{"compound": "BrS2Sb2ScSe2", "space_group": "C2/m", "system": "uniaxial [010] strain of -1%", "method": "r2SCAN+D3(BJ)", "lattice constant a [angstrom]": 12.61, "unit-cell parameter b [angstrom]": 3.766, "c-axis lattice parameter [angstrom]": 9.468, "density ρ [g/cm³]": 4.909, "mean nearest-neighbour distance [angstrom]": 2.685, "minimum first-shell coordination distance d_min of Se [angstrom]": 2.670}
{"compound": "delafossite CuGaO2", "space_group": "R-3m", "system": "at a pressure of 10 GPa", "method": "DFT-r2SCAN", "lowest optical-branch frequency at the BZ center (negative for an imaginary mode) [1/cm]": 130.5, "⟨ε_∞⟩": 5.579, "zero-frequency electronic refractive index (directional average)": 2.362, "optical birefringence (extraordinary minus ordinary)": -0.344}
{"compound": "In3Pd2", "space_group": "P-3m1", "system": "uniaxial [11-20] strain of +1%", "method": "PET-OMat-S (machine-learned potential)", "remark": "without LO-TO splitting", "highest optical phonon frequency at Γ [1/cm]": 171}
{"compound": "Ba3SSe2", "space_group": "C2/c", "method": "DFT-PBEsol", "ε_s": 14.4}
{"compound": "FePt3", "space_group": "P4/mmm", "method": "r2SCAN-L", "DOS within ~0.4 eV of E_F [states/eV per atom]": 0.915, "maximum spin magnetic moment on a single atom [μB]": 3.358, "experimental value": "FePt3 (Cu3Au type, Pm-3m): ordered moment 3.3 μB (for Fe, 0 K, saturation moment)"}
{"compound": "Ag2CdPt", "space_group": "P-6m2", "method": "DFT (LDA)", "calculated E_gap [eV]": 0.00}
{"compound": "Pb3S2Se3Sn2", "space_group": "R3m", "method": "DFT-r2SCAN", "remark": "doubtful: the gap is so narrow that the bands may be inverted", "electron effective mass m* [m₀]": 0.11}
{"compound": "Al3Ni2", "space_group": "Immm", "system": "biaxially strained by +1% in the (100) plane", "method": "DFT-PBEsol", "lowest optical-branch frequency at the BZ center (negative for an imaginary mode) [1/cm]": 85.18}
{"compound": "Sn4SSeTe2", "space_group": "R-3m", "method": "DFT-r2SCAN", "mean atomic volume [A^3/atom]": 28.9}
{"compound": "As4Be2SiSn", "space_group": "I-4", "method": "vdW-DF-cx", "electron effective mass m* [m₀]": 0.29}
{"compound": "Br4CsGeRb", "space_group": "I4mm", "system": "biaxially strained by +2% in the (110) plane", "method": "r2SCAN+D3(BJ)-ATM", "strain energy [meV atom⁻¹]": 2.927, "average in-plane stress (tensile positive) [GPa]": 0.607}
{"compound": "ordered Ge0.5Si0.5O2", "space_group": "Cmmm", "method": "DFT-HSE06", "calculated minimum direct band gap [eV]": 5.258}
{"compound": "As2Pd", "space_group": "Pnnm", "method": "DFT-PBEsol", "isotropic aggregate V_P [km s⁻¹]": 4.916, "speed of sound (shear waves, polycrystal) [km s⁻¹]": 2.467, "Debye temperature from elastic wave velocities [K]": 311.6}
{"compound": "ordered LaZn1.5Cd0.5", "space_group": "P-6m2", "method": "DFT-r2SCAN", "remark": "doubtful: the cell and its end members may not have kept one structure", "excess enthalpy over a mechanical mixture of P6/mmm LaCd2 and P6/mmm LaZn2 [meV atom⁻¹]": 20.89}
{"compound": "Mg3S4Sr", "space_group": "Cmmm", "method": "MACE-MPA-0 (machine-learned potential)", "bulk modulus K [GPa]": 66}
{"compound": "Ge4Si3Sn5", "space_group": "P3m1", "method": "DFT-PBEsol", "calculated E_gap [eV]": 0.00}
{"compound": "MoPV", "space_group": "P-62m", "method": "DFT-r2SCAN", "formation energy from the elements [eV atom⁻¹]": -0.61}
{"compound": "Au2CaLa", "space_group": "Fm-3m", "method": "DFT-PBEsol", "formation energy from the elements [eV atom⁻¹]": -0.78}
{"compound": "DyFe2O6", "space_group": "P-31m", "method": "DFT-PBEsol", "density ρ [g/cm³]": 6.357, "mean nearest-neighbour distance [angstrom]": 1.886, "lattice constant a [angstrom]": 4.834, "c-axis lattice parameter [angstrom]": 4.779, "avg. NN distance at the Fe site (6 neighbors) [angstrom]": 1.841}
{"compound": "Pb3Se4Zn", "space_group": "Amm2", "method": "PET-OMat-S (machine-learned potential)", "formation energy from the elements [eV atom⁻¹]": -0.50}
{"compound": "C5CrSi3Ti", "space_group": "P3m1", "system": "biaxially strained by -1% in the (0001) plane", "method": "r2SCAN+rVV10", "mean atomic volume [A^3/atom]": 10.9}
{"compound": "BaCoSiO6", "space_group": "P312", "system": "on the lattice of BaIrSiO6", "method": "SevenNet-l3i5 (machine-learned potential)", "lowest optical-branch frequency at the BZ center (negative for an imaginary mode) [1/cm]": 71.70}
{"compound": "ScTi5W2Zn4", "space_group": "I4/mmm", "method": "DFT-r2SCAN", "DOS within ~0.4 eV of E_F [states/eV per atom]": 0.792, "spin polarization around the Fermi energy [%]": -3.67, "Γ-point frequency of the computational cell's topmost phonon branch [1/cm]": 271.3, "maximum spin magnetic moment on a single atom [μB]": 1.054}
{"compound": "Mo3Si2", "space_group": "P4/mbm", "method": "DFT-HSE06", "mean atomic volume [A^3/atom]": 14.0}